Simulation summary

We ran r2SCAN on MgZnO2 (Pmc21) with Si on 12.5% of the Mg sites (2.6×10²¹ cm⁻³) (ordered alloy, periodic array of neutral dopants, at the undoped r2SCAN lattice) (remark: the same calculation in HSE06 missed its lab check) and found that its [m_opt(SOC) − m_opt(no SOC)]/m_opt(no SOC) for the rigid-band pristine host with the same number of electrons is 0.0 %.
When Ia-3 In2O3 with 4.8×10²⁰ Pb atoms/cm³ occupying 1.56% of the In positions (periodic array of neutral dopants, site beside 6 O, at the undoped r2SCAN lattice, site symmetry 2) is calculated with r2SCAN (remark: the same calculation in HSE06 missed its lab check; another form is close in energy, and other methods may prefer it), the [m_opt(SOC) − m_opt(no SOC)]/m_opt(no SOC) for the rigid-band pristine host with the same number of electrons is 0.0 %.
We ran r²SCAN on r²SCAN+rVV10 geometries on 2H-MoS2 (P63/mmc) with N on 1.56% of the S sites (5.8×10²⁰ cm⁻³) (bulk layered crystal, periodic array of neutral dopants, at the undoped r2SCAN+rVV10 lattice) (remark: the same calculation in HSE06 missed its lab check) and found that its SOC correction to m*_opt for the undoped host with rigid bands filled to the same hole density is 0.0 %.